Calculations on Pt2CuGa in P4/mmm with r2SCAN yield a mean atomic volume of 14.0 Å^3/atom.
With HSE06, we obtain for AgZnAuI4 in I-4 a calculated smallest valence-to-conduction band separation at the same k-point of 2.64 eV.
With r2SCAN, we obtain for cesium metazirconate (Cs2ZrO3) in Cmcm, #63 an ε∞ (r2SCAN) of 3.38.
Calculations on InGa2AlSe4 in P3m1, #156 with r²SCAN with independent particles and rev-vdW-DF2's gap yield an ion-clamped dielectric constant within the independent-particle approximation (IPA) of 8.48 and a difference in optical absorption threshold between polarizations of 1.20 eV.
Calculations on Cs2GeI2Br2 in Fmm2, #42 with DD-r²SCANH with spin-orbit coupling yield a DD-r²SCANH Eg(min. direct) − Eg(fundamental) of 0.00 eV.
Calculations on magnesium indium telluride (MgIn2Te4) in I-4, #82 with rev-vdW-DF2 yield a volumetric mass density of 5.11 g/cm³ and an energy above the convex hull of competing phases of -16 meV atom⁻¹. As measured, MgIn2Te4 (β-Cu2HgI4 type, I-42m) has a density of 5.39 g/cm³.
Calculations on KLiPo in P4/nmm, #129 with r²SCAN+rVV10 yield a volumetric mass density of 4.45 g/cm³, an energy above the convex hull of competing phases of -65 meV atom⁻¹ and a cohesive energy Ec of 2.76 eV per atom.
With r²SCAN+rVV10, we obtain for antiperovskite Sr3SnO in Pm-3m, #221 a mean atomic volume of 26.9 Å^3/atom.
Calculations on CaCr2Se4 in P2/m, #10 with r2SCAN yield a calculated band gap of 0.66 eV.
With PBEsol, from the optical spectrum, we obtain for PtAlGe in F-43m, #216 (wavelength: 633, thickness: 10) an intraband plasma energy ħω_p of 6.81 eV.
With r2SCAN, we obtain for TlPb2Ta3O10 in Pmm2, #25 an ε∞ (r2SCAN) of 5.02.
Calculations on Li2PdPt in R3m with r2SCAN yield a mean atomic volume of 13.6 Å^3/atom.
Calculations on RbKAu2 in R-3m, #166 with r2SCAN yield a formation energy from the elements of -0.26 eV per atom.
Calculations on Li2BaBi2 in I4/mmm with r2SCAN yield a mean atomic volume of 28.4 Å^3/atom.
Calculations on alpha-tin(II) oxide with HSE06 yield a formation energy from the elements of -1.21 eV per atom. In experiments on it, the formation enthalpy is -285.8 kJ/mol (romarchite).
Calculations on Na4BaSb2 in R-3m, #166 with r²SCAN+rVV10 yield a net magnetic moment μ of 0.00 μB per atom.
With r2SCAN, we obtain for Li2MoO3S in Pmn21 an optical dielectric constant of 3.34.
Calculations on MoTc2Si in Fm-3m with r2SCAN yield a mean atomic volume of 13.9 Å^3/atom.
With r²SCAN, of the electrons alone, at long wavelengths, we obtain for Ga2Si2O7 in P-1 a RI of 1.737 and a Δn of 0.040.
Calculations on BaLa2Se4 in I-42d with r²SCAN+rVV10 yield a net magnetic moment μ of 0.00 μB per atom.
With PBEsol, Reuss's bound at 300 K, we obtain for KNaTm2Pb4 in P4/mmm, #123 a PBEsol-calculated K_Reuss at room temperature of 31 GPa.
With r2SCAN, we obtain for lithium calcium germanate (Li2CaGeO4) in I-42m, #121 a volumetric mass density of 3.66 g/cm³, an energy above the convex hull of competing phases of -15 meV atom⁻¹ and a cohesive energy Ec of 5.01 eV per atom.
With r²SCAN, averaged at 300 K, we obtain for AgHg2SbBr2 in I-42d an average effective mass of holes of 1.32 m₀.
With r2SCAN, we obtain for Ag2CuAsS4 in Pc, #7 a volumetric mass density of 4.77 g/cm³, an energy above the convex hull of competing phases of 12 meV atom⁻¹ and a cohesive energy Ec of 3.23 eV per atom.